Simulation summary

1. α-Zn2V2O7 (C2/c): r2SCAN electron effective mass m_n* (density of states) 7.1 mₑ, effective density of states for electrons at T = 300 K 4.7e+20 cm^-3, energy offset of the second conduction band from the first 0.12 eV, effective mass (holes) 2.2 mₑ, m*_DOS,h 3.5 mₑ, valence band effective density of states N_v at 300 K 1.7e+20 cm^-3
2. Ba2HOBr (Cmme): r2SCAN+rVV10 EFG V_zz (Br) -3.06 ×10²¹ V/m², EFG asymmetry parameter η at the Br site 0.17, unsigned quadrupole coupling constant (QCC) of Br 22.8 MHz, highest-frequency Br NQR line 11.5 MHz
3. Na4Pu3HfTe8 (sodium plutonium hafnium telluride) (R-3m): r2SCAN+rVV10 μ_Pu 5.14 Bohr magnetons, μ_Hf 0.11 Bohr magnetons
4. PtSn2 intermetallic (P21/c): r2SCAN real relative permittivity (n² − k²) at 633 nm 2.4, dielectric loss factor ε″ at 633 nm wavelength 16
5. Ca2Au3Zn6 intermetallic (P-62m): r2SCAN ρλ along the worst axis 20.1 ×10⁻¹⁶ Ω m²
6. CsRuInH6 (cesium ruthenium indium hydride) (P312): r2SCAN electron eff. mass (ab plane) 1.1 mₑ, m_e* along c 2.3 mₑ
7. Ba3AgSi2O8 (C2/m): r2SCAN (remark: elastically unstable) crystal density 5.54 g/cc
8. IrAu2Zn8 intermetallic (Immm): r2SCAN L* (CIELAB colour) 80, CIE 1976 a* coordinate 2, b* coordinate in CIELAB colour space 1, metric chroma C*_ab 2
9. Mg8In2Bi (C2/m): r2SCAN EFG V_zz (In) 5.44 ×10²¹ V/m², EFG asymmetry parameter η at the In site 0.54, unsigned quadrupole coupling constant (QCC) of In 101 MHz, highest-frequency In NQR line 16.5 MHz, EFG V_zz (Bi) 9.10 ×10²¹ V/m², EFG asymmetry parameter η at the Bi site 0.78
10. Fe2PdI8 (iron palladium iodide) (C2/m): r2SCAN+U+rVV10 calculated band gap 1.11 eV
11. Sc6Ni5Pd intermetallic (Cmmm): r2SCAN average Sc Bader charge 1.50 e, average Ni Bader charge -1.47 e, average Pd Bader charge -1.68 e
12. Mn2NiPtSb2 (manganese nickel platinum antimonide) (R3m): r2SCAN occupation n_3d per Mn atom 5.5, Mn 3d-band center vs. E_F (occupied states) -3.08 eV, occupation n_3d per Ni atom 9.0, Ni 3d-band center vs. E_F (occupied states) -2.14 eV, occupation n_5d per Pt atom 9.1, Pt 5d-band center vs. E_F (occupied states) -4.05 eV
13. SrPtZnGe2 (strontium platinum zinc germanide) (I-4m2): r2SCAN volume 19.7 Å³ per atom
14. Li5Hg4Pb intermetallic (P4/mmm): r2SCAN density of states at the Fermi energy including spin-orbit interaction 0.28 per eV per atom
15. Cs2TiSe2S (P-1): r2SCAN+rVV10 shifted to the HSE06 gap static index of refraction (electronic only) 2.07, electronic dielectric constant 4.28, refractive index n (λ = 589 nm) 2.23, Δn(λ → ∞) 0.239, birefringence at a wavelength of 589 nm 0.313, threshold energy for direct absorption of 1 per micrometer 2.32 eV
16. Fe5NiIr6 intermetallic (Cmmm): r2SCAN Fe spin moment magnitude (with SOC) 3.32 Bohr magnetons, Ni spin moment magnitude (with SOC) 0.98 Bohr magnetons
17. C15H18Cl2O (C2): r2SCAN+rVV10 E_above_hull 156 meV atom⁻¹, cohesive energy 4.67 eV per atom, crystal density 1.38 g/cc
18. VO(SeO4) (C2/c): r2SCAN ΔE to next VB (same spin) 0.00 eV
19. La3Pd4Zn2 intermetallic (C2/m): r2SCAN unscreened Drude ħω_p 3.07 eV, minimum Drude plasma frequency over polarization directions 2.62 eV, lowest-energy plasmon 10.58 eV, −ε′/ε″ (633 nm) 0.40, fraction of incident sunlight absorbed by an opaque specimen 41 %, daylight transmission at 10 nm thickness 39 %
20. Sr2Ir2GaSn3 (Cm): r2SCAN occupation n_5d per Ir atom 8.3, Ir 5d-band center vs. E_F (occupied states) -2.52 eV, occupation n_4s per Ga atom 1.3, Ga 4s-band center vs. E_F (occupied states) -6.41 eV, occupation n_4p per Ga atom 2.3, Ga 4p-band center vs. E_F (occupied states) -2.91 eV
21. NaYMgWO6 (P21): r2SCAN EFG V_zz (Na) -0.71 ×10²¹ V/m², EFG asymmetry parameter η at the Na site 0.77, unsigned quadrupole coupling constant (QCC) of Na 1.80 MHz, highest-frequency Na NQR line 0.983 MHz, EFG V_zz (Y) -5.68 ×10²¹ V/m², EFG asymmetry parameter η at the Y site 0.32
22. CuCd2GaSe4 (copper cadmium gallium selenide) (I-42m): r2SCAN+rVV10 EFG V_zz (Cu) 2.22 ×10²¹ V/m², EFG asymmetry parameter η at the Cu site 0.00, unsigned quadrupole coupling constant (QCC) of Cu 11.8 MHz, highest-frequency Cu NQR line 5.91 MHz, EFG V_zz (Cd) -3.65 ×10²¹ V/m², EFG asymmetry parameter η at the Cd site 0.00
23. Tm6WO12 (thulium tungsten oxide) (R-3): r2SCAN electron band mass 7.00 mₑ
24. Rb2BaNp2O7 (I4/mmm): r2SCAN+U E_above_hull 12 meV atom⁻¹, crystal density 6.84 g/cc